DFT results

According to DFT (r2SCAN), usovite (Al$_2$MgCaBa$_2$F$_{14}$) has a nearest neighbours (Al–F) of 1.77 Å, a nearest neighbours (Mg–F) of 1.95 Å, a nearest neighbours (Ca–F) of 2.22 Å and a nearest neighbours (Ba–F) of 2.65 Å.
According to DFT (r2SCAN), SrZr(BO3)2 (R-3) has a nearest neighbours (B–O) of 1.37 Å, a nearest neighbours (Zr–O) of 2.09 Å and a nearest neighbours (Sr–O) of 2.57 Å.
According to DFT (r2SCAN), Gd11Y5O24 (C2) has a nearest neighbours (Y–O) of 2.26 Å and a nearest neighbours (Gd–O) of 2.29 Å.
According to DFT (r2SCAN), rocksalt sodium fluoride (Fm$\bar{3}$m, #225) has a nearest neighbours (Na–F) of 2.30 Å.
According to r2SCAN+rVV10, Rb2CuBr2Cl2 (Cmce) has a nearest neighbours (Cu–Cl) of 2.26 Å, a nearest neighbours (Cu–Br) of 2.53 Å and a nearest neighbours (Rb–Cl) of 3.34 Å.
At the r2SCAN+U level, Zr$_2$NiNaF$_{11}$ (C2/m, #12) shows a nearest neighbours (Zr–F) of 1.95 Å, a nearest neighbours (Ni–F) of 2.00 Å and a nearest neighbours (Na–F) of 2.19 Å.
According to DFT (r2SCAN), Ba3Bi2O6 (P-1) has a nearest neighbours (Bi–O) of 2.04 Å and a nearest neighbours (Ba–O) of 2.56 Å.
At the DFT (r2SCAN) level, hexagonal dilithium peroxide (P6$_3$/mmc, #194) shows a nearest neighbours (O–O) of 1.53 Å and a nearest neighbours (Li–O) of 1.95 Å.
According to r2SCAN+U, Ni$_4$MgO$_8$ (R$\bar{3}$m, #166) has a nearest neighbours (Ni–O) of 1.87 Å and a nearest neighbours (Mg–O) of 2.03 Å.
At the DFT (r2SCAN) level, GaV$_4$C$_3$ (P6$_3$/mmc, #194) shows a nearest neighbours (V–C) of 1.99 Å and a nearest neighbours (V–Ga) of 2.70 Å.
According to r2SCAN+U, GaFeZnO$_4$ (Imma, #74) has a nearest neighbours (Zn–O) of 1.97 Å, a nearest neighbours (Ga–O) of 1.99 Å and a nearest neighbours (Fe–O) of 2.02 Å.
At the r2SCAN+U level, Ni$_2$CsF$_6$ (Fd$\bar{3}$m, #227) shows a nearest neighbours (Ni–F) of 1.92 Å and a nearest neighbours (Cs–F) of 3.12 Å.